Calculated properties

slab model of the monoclinic Hf0.5Zr0.5O2 (001) surface (P21/c, free-standing, 4 cation layers), Hf and Zr alternating plane by plane, 2 surface O swapped for 2 F apiece on each side of a cell of area 27 Å² by one-shot HSE06 on r2SCAN+rVV10 orbitals and geometries (remark: not checked against measurements; the k-mesh can miss a band edge) => electron affinity (from the bulk band edge, face with the higher vacuum level) 4.71 eV, electron affinity (from the bulk band edge, face with the lower vacuum level) 4.66 eV
free-standing (001) slab of polar orthorhombic (Pca21) ZrO2 with 2 cation layers, polar c axis, OH⁻ groups added to the positive face and H⁺ ions to the negative face, 1 of each per 27 Å² surface cell by HSE06 on r2SCAN+rVV10 geometries (remark: not checked against measurements; it may have no barrier to the lower form; sensitive to the arrangement of H; only metastable; the k-mesh can miss a band edge) => electron affinity (from the bulk band edge, polarization's positive face) 2.15 eV, electron affinity (from the bulk band edge, polarization's negative face) 1.87 eV